Calculated properties

- ordered TiS$_{1.5}$Te$_{0.5}$ [P3m1]: r²SCAN+rVV10 cell volume per atom 21.2 Å3/atom
- ordered Al$_{0.75}$Ga$_{0.25}$P$_{0.5}$As$_{0.5}$ [Amm2], -0.8% uniaxial strain along [100]: r²SCAN-L cell volume per atom 21.4 Å3/atom
- ordered ZnS$_{0.2}$Se$_{0.8}$ [I4/mmm]: r2SCAN meta-GGA cell volume per atom 18.3 Å3/atom
- Bi1 S3 Sb1 [Pmn2$_1$]: r²SCAN+D4 cell volume per atom 25.2 Å3/atom